With r2SCAN meta-GGA, we obtain for LaAg₂Ga₂ (I4/mmm, #139) a worst-axis ρ0λ of 15.0 ×10⁻¹⁶ Ω m².

Calculations on Ca4Ag3Zn (Pmm2) with r2SCAN meta-GGA yield a worst-axis ρ0λ of 23.6 ×10⁻¹⁶ Ω m².